First-principles data

Pt5NiAu4 [No. 123]; DFT (r2SCAN); R(589 nm) 68.76 %; n at 193 nm 1.572; extinction coefficient κ (λ = 193 nm) 1.464
4H-ZnS [P63mc], started as P63mc; DFT (LDA); calculated energy gap 1.92 eV [experimental value: band gap = 3.85 eV (4H)]
Hg2ZnSeTe2 [No. 156]; Stillinger-Weber (force field); modulus of rigidity (Hill average) 16.31 GPa; E_VRH 43.97 GPa; elastic tensor component C11 66.40 GPa; elastic tensor component C12 35.94 GPa; elastic tensor component C13 36.79 GPa; elastic tensor component C33 83.47 GPa
Ti3Fe2Pd [P4/mmm]; DFT (PBEsol); cell volume per atom 13.3 A^3/atom